Computed values

r2SCAN meta-GGA gives GdNi<sub>4</sub>B (P6/mmm, no. 191) a maximum local magnetic moment of 7.05 μB, a volume magnetization μ<sub>0M</sub> of 1.11 T, a spin polarization ratio at the Fermi energy (absolute value) of 8 % and a ferromagnetic stabilization energy relative to the lowest competing magnetic order of 7 meV per magnetic atom. Measurements on GdNi4B (P6/mmm) find a saturation moment per atom of 1.07 μB.
r2SCAN+U predicts that SrCuF<sub>4</sub> (I4/mcm, no. 140) has a maximum local magnetic moment of 0.79 μB, a volume magnetization μ<sub>0M</sub> of 0.00 T and a ferromagnetic stabilization energy relative to the lowest competing magnetic order of -1 meV per magnetic atom.